{"formula": "rhombohedral Mo1 O6 Sc2 V1", "sg": "R3", "xc": "r2SCAN+U", "electrons per atom (filled shells, Sc 3d)": 1.2, "band centre from the valence band top (filled shells, Sc 3d) [eV]": -4.38, "electrons per atom (filled shells, V 3d)": 3.1, "band centre from the valence band top (filled shells, V 3d) [eV]": -2.14, "electrons per atom (filled shells, Mo 4d)": 4.1, "band centre from the valence band top (filled shells, Mo 4d) [eV]": -3.05}
{"formula": "Y8SbP3Te4", "sg": "R-3m", "xc": "r2SCAN+rVV10", "computed band gap [eV]": 0.00}
{"formula": "monoclinic B1 Li1 O8 S2", "sg": "Pc", "xc": "r2SCAN meta-GGA", "energy above hull [meV/atom]": 0.0, "cohesive energy [eV/atom]": 4.81, "density [g/cm³]": 2.28}
{"formula": "Zr2FeRh", "sg": "P4/mmm", "xc": "r2SCAN meta-GGA", "unscreened plasma energy of free electrons [eV]": 4.49, "least unscreened plasma energy over polarisations [eV]": 4.20, "lowest plasmon [eV]": 12.29, "plasmonic quality −ε1/ε2 at 633 nm": 0.23, "sunlight absorbed by an opaque piece [%]": 40, "daylight through a 10 nm film [%]": 23}